Computed values

SiGe3N4O2 (space group P1) by DD-r²SCANH => calculated band gap E_g 5.80 eV
CaAu2GaGe (space group I4mm), using the CaRh2GaGe cell parameters by DFT (LDA) => calculated band gap E_g 0.00 eV
Pb5S2Se3 (space group I4/mmm) by DSH+SOC (remark: doubtful: the k-mesh, or the interpolation on it, may be too coarse) => calculated band gap E_g 0.16 eV
PtCuZn4 (space group C2/m) by r²SCAN+D3(BJ)-ATM => calculated band gap E_g 0.00 eV
K4Pt2Se3S (space group C2) by HISS => calculated band gap E_g 2.58 eV
SrCaAu2Zn (space group Imm2) by DFT (LDA) => calculated band gap E_g 0.00 eV
Na3InP2O8 (space group C2/m) by M08-SO => calculated band gap E_g 8.42 eV
NaAg3HfSe4 (space group P-43m) by GW (G0W0 from HSE06) => calculated band gap E_g 2.43 eV
Pb2Sn2SeSTe2 (space group P2/m) by GAM => calculated band gap E_g 0.32 eV
HfAu5 (space group P-62m) by HISS => calculated band gap E_g 0.00 eV
Sn2SSeTe2 (space group P3m1), (0001) in-plane biaxial strain of -1% by DFT (LDA) => calculated band gap E_g 0.00 eV
AgInSn (space group P6_3mc) by DFT-PBEsol => calculated band gap E_g 0.00 eV
TlYTe2 (space group R3m) by hybrid DFT (HSE06) => calculated band gap E_g 1.10 eV
zirconium dioxide (space group P4_2/nmc), +3% [100] uniaxial strain by hybrid DFT (HSE06) => calculated band gap E_g 5.57 eV; vs experiment: unstrained ZrO2 (tetragonal, P42/nmc): band gap 5.8 eV
InAlN2 (space group R3m) by GW (G0W0 from HSE06) => calculated band gap E_g 2.28 eV; vs experiment: Al0.5In0.5N (alloy, wurtzite, P63mc): optical gap 2.56 eV (film, sputtered on sapphire, degenerate n-type 10^20-10^21 cm-3, Burstein-Moss shifted)
Cs3TaO2S2 (space group Imm2) by TASK => calculated band gap E_g 4.91 eV